With r²SCAN+rVV10 with HSE06 band edges, we obtain for PbF2 (110) (Fm-3m) deposited on BaZnF4 (010) (Cmc21) a valence band lineup (film measured from the substrate) of 1.43 eV and a conduction band lineup (film measured from the substrate) of -0.310 eV. Calculations on GaN (0001)A (P63mc) deposited on MoS2 (0001) (R3m) with r²SCAN+rVV10 with HSE06 band edges yield a valence band lineup (film measured from the substrate) of -2.01 eV and a conduction band lineup (film measured from the substrate) of -0.219 eV. Calculations on CuI (111)B (F-43m) deposited on B (10-11) (R-3m), fit 2 with r²SCAN+rVV10 with HSE06 band edges yield a valence band lineup (film measured from the substrate) of -0.321 eV and a conduction band lineup (film measured from the substrate) of 0.182 eV. With r²SCAN+rVV10 with HSE06 band edges, we obtain for NaCl (110) (Fm-3m) deposited on ZnO (11-20) (P63mc) a valence band lineup (film measured from the substrate) of -1.69 eV and a conduction band lineup (film measured from the substrate) of 2.48 eV. With r²SCAN+rVV10 with HSE06 band edges, we obtain for ThO2 (110) (Fm-3m) deposited on CuGaSe2 (110) (I-42d) a valence band lineup (film measured from the substrate) of -2.96 eV and a conduction band lineup (film measured from the substrate) of 1.71 eV. With r²SCAN+rVV10 with HSE06 band edges, we obtain for F-43m AlSb(110) on Pnnm In4Te3(010) a valence band lineup (film measured from the substrate) of -0.451 eV and a conduction band lineup (film measured from the substrate) of 0.637 eV. With r²SCAN+rVV10 with HSE06 band edges, we obtain for SrWO4 (001) (I41/a) deposited on Cu2ZnGeS4 (001) (I-42m) a valence band lineup (film measured from the substrate) of -3.61 eV and a conduction band lineup (film measured from the substrate) of 0.674 eV. With r²SCAN+rVV10 with HSE06 band edges, we obtain for P-3m1 Sm2O2S(01-11) on Pnma YScO3(001) (remark: 4f levels left out) a valence band lineup (film measured from the substrate) of 0.559 eV and a conduction band lineup (film measured from the substrate) of -1.81 eV. Calculations on SrF2 (110) (Fm-3m) deposited on AgAlSe2 (101) (I-42d) with r²SCAN+rVV10 with HSE06 band edges yield a valence band lineup (film measured from the substrate) of -3.83 eV and a conduction band lineup (film measured from the substrate) of 2.93 eV. Calculations on GeO2 (10-10) (P3121) deposited on Nb2O5 (100) (C2/c) with r²SCAN+rVV10 with HSE06 band edges yield a valence band lineup (film measured from the substrate) of -1.18 eV and a conduction band lineup (film measured from the substrate) of 0.146 eV. Calculations on KCl (100) (Fm-3m) deposited on RbF (100) (Fm-3m) with r²SCAN+rVV10 with HSE06 band edges yield a valence band lineup (film measured from the substrate) of 0.669 eV and a conduction band lineup (film measured from the substrate) of -0.479 eV. With r²SCAN+rVV10 with HSE06 band edges, we obtain for SrGeTeO6 (11-22) (P312) deposited on AgAlTe2 (101) (I-42d) a valence band lineup (film measured from the substrate) of -3.20 eV and a conduction band lineup (film measured from the substrate) of 0.0833 eV. Calculations on RbBr (100) (Fm-3m) deposited on Na3AgO2 (001) (Ibam) with r²SCAN+rVV10 with HSE06 band edges yield a valence band lineup (film measured from the substrate) of -3.05 eV and a conduction band lineup (film measured from the substrate) of 0.0202 eV. With r²SCAN+rVV10 with HSE06 band edges, we obtain for SrS (100) (Fm-3m) deposited on InAs (110) (F-43m), fit 2 a valence band lineup (film measured from the substrate) of -1.10 eV and a conduction band lineup (film measured from the substrate) of 2.03 eV. Calculations on P4/nmm BiOBr(001) on P-3m1 Sm2O2S(01-11) with r²SCAN+rVV10 with HSE06 band edges (remark: 4f levels left out) yield a valence band lineup (film measured from the substrate) of -2.28 eV and a conduction band lineup (film measured from the substrate) of -3.41 eV. Calculations on KF (100) (Fm-3m) deposited on CuInS2 (110) (I-42d) with r²SCAN+rVV10 with HSE06 band edges yield a valence band lineup (film measured from the substrate) of -4.92 eV and a conduction band lineup (film measured from the substrate) of 2.29 eV. Calculations on TiO2 (110) (P42/mnm) deposited on Ca2SnO4 (010) (Pbam) with r²SCAN+rVV10 with HSE06 band edges yield a valence band lineup (film measured from the substrate) of 0.423 eV and a conduction band lineup (film measured from the substrate) of -0.677 eV. Calculations on PtS2 (0001) (P-3m1) deposited on Ag2GeS3 (110) (Cmc21), fit 2 with r²SCAN+rVV10 with HSE06 band edges yield a valence band lineup (film measured from the substrate) of 0.547 eV and a conduction band lineup (film measured from the substrate) of 0.126 eV. Calculations on Sr3Sn2O7 (100) (Cmcm) deposited on K2MgH4 (001) (I4/mmm) with r²SCAN+rVV10 with HSE06 band edges yield a valence band lineup (film measured from the substrate) of -0.918 eV and a conduction band lineup (film measured from the substrate) of -1.39 eV. With r²SCAN+rVV10 with HSE06 band edges, we obtain for P-3m1 MgBr2(0001) on Cmcm InI(010), fit 2 a valence band lineup (film measured from the substrate) of -3.34 eV and a conduction band lineup (film measured from the substrate) of 0.704 eV. With r²SCAN+rVV10 with HSE06 band edges, we obtain for CdSe (111)A (F-43m) deposited on Se (10-10) (P3121) a valence band lineup (film measured from the substrate) of 0.253 eV and a conduction band lineup (film measured from the substrate) of 0.0687 eV. Calculations on LiOH (001) (P4/nmm) deposited on HfO2 (100) (Pca21) with r²SCAN+rVV10 with HSE06 band edges yield a valence band lineup (film measured from the substrate) of -0.102 eV and a conduction band lineup (film measured from the substrate) of 0.0440 eV. Calculations on HfO2 (010) (Pbca) deposited on ZnAl2S4 (100) (Fd-3m) with r²SCAN+rVV10 with HSE06 band edges yield a valence band lineup (film measured from the substrate) of -2.36 eV and a conduction band lineup (film measured from the substrate) of 0.240 eV. With r²SCAN+rVV10 with HSE06 band edges, we obtain for I41/amd TiO2(101) on Pmc21 AlGaN2(100) [wurtzite (11-20)], fit 2 a valence band lineup (film measured from the substrate) of -1.86 eV and a conduction band lineup (film measured from the substrate) of -2.66 eV.